Computed values

BEEF-vdW gives TaRuRhGe(100) [I-4m2] (slab thickness = 8.0 Å) a density of states within about 0.2 eV of the Fermi level of 0.740 states/eV per atom. mBEEF predicts that WMoAl2 [P4mm] has a density of states within about 0.2 eV of the Fermi level of 0.438 states/eV per atom and a mean Fermi velocity of 4.914 10⁵ m/s. rev-vdW-DF2 gives NbIr4Al5(101) [P4/mmm] (slab thickness = 8.7 Å) a density of states within about 0.2 eV of the Fermi level of 0.420 states/eV per atom. HSE predicts that WFePt2(110) [P4/mmm] (slab thickness = 7.7 Å) has a density of states within about 0.2 eV of the Fermi level of 0.460 states/eV per atom, a spin polarisation near the Fermi level of -32.82 % and a largest spin moment on one atom of 3.560 μB. r²SCAN predicts that the (010) surface of SrPtIn [Pnma] (9.1 Å film) has a density of states within about 0.2 eV of the Fermi level of 0.576 states/eV per atom. GGA-PBEsol gives YIrBi(10-10) [P-62m] (slab thickness = 6.6 Å) a density of states within about 0.2 eV of the Fermi level of 0.690 states/eV per atom. GGA-PBEsol gives MnCoNi2 [I4/mmm] a density of states within about 0.2 eV of the Fermi level of 1.373 states/eV per atom, a mean Fermi velocity of 1.983 10⁵ m/s, a spin polarisation near the Fermi level of 30.38 %, a shear modulus (Hill average) of 106.2 GPa, a Young's modulus (Hill average) of 270.6 GPa and an elastic constant C11 of 255.8 GPa. WC predicts that the (11-20) surface of Ta4SnC2P [P-6m2] (4.9 Å film) has a density of states within about 0.2 eV of the Fermi level of 0.551 states/eV per atom. GGA-PBEsol predicts that TiGaAl(001) [I41/amd] (slab thickness = 18.0 Å) has a density of states within about 0.2 eV of the Fermi level of 0.451 states/eV per atom. r²SCAN predicts that TaFe2Pt [I-4m2] has a density of states within about 0.2 eV of the Fermi level of 0.606 states/eV per atom, a mean Fermi velocity of 3.624 10⁵ m/s, a spin polarisation near the Fermi level of -50.80 % and a largest spin moment on one atom of 2.464 μB. r²SCAN predicts that the (100) surface of RuZn3 [I4/mmm] (9.3 Å film) has a density of states within about 0.2 eV of the Fermi level of 0.658 states/eV per atom. r²SCAN+rVV10 gives SrMg2Zn2(100) [I4/mmm] (slab thickness = 13.3 Å) a density of states within about 0.2 eV of the Fermi level of 0.596 states/eV per atom.